Within PBEsol, LaSn in No. 11 is found to have a DOS within ~0.4 eV of E_F of 0.793 states/eV per atom, a polycrystalline shear modulus in the Voigt-Reuss-Hill approximation of 32.52 GPa, a VRH Young's modulus of 83.10 GPa, a ν_VRH of 0.278, a speed of sound (longitudinal, polycrystalline) of 3.909 km/s and a polycrystalline shear wave velocity of 2.169 km/s.
Within r²SCAN, the (010) surface of La2NiTiO6 in No. 14 (11.1 Å film) is found to have a surface energy of 1.25 J/m².
Within HSE06+D3, an isolated sheet of MgSnSi2O6 in No. 146 (1 layer) is found to have an energy of cleavage of 0.23 J/m².
Within PBEsol, a sodium-on-magnesium substitution (Na_Mg) in K2MgC2O6 in No. 166 (1 in 4) (remark: doubtful: the moment doesn't fit the electron count, so bands are partly filled on this k-mesh) is found to have a calculated widest DOS gap near the Fermi level E_F of 4.356 eV and a calculated highest occupied to lowest unoccupied eigenvalue gap of 0.000 eV.
Within PBEsol, a neutral rubidium interstitial (Rb_i) in Rb3PtO4 in No. 139 (32-atom cell, from the pure elements) is found to have an E_form of 0.29 eV.
A neutral In vacancy (site 3 of 4) in In2Ga2PSb3 in Cm (48-atom cell, from the pure elements) was studied in HSE06 (remark: doubtful: it includes the strain energy of another functional's geometry), where its E_form equals 2.15 eV.
The neutral silicon vacancy (V_Si) in titanium monosilicide in No. 63 (24-atom cell) was studied in HISS, where its DOS within ~0.4 eV of E_F equals 0.429 states/eV per atom.
Within TM, a neutral hydrogen interstitial defect (H_i) in Mg5NiO6 in No. 12 (36-atom cell, from the pure elements) (remark: doubtful: it includes the strain energy of another functional's geometry) is found to have an E_form of 2.09 eV.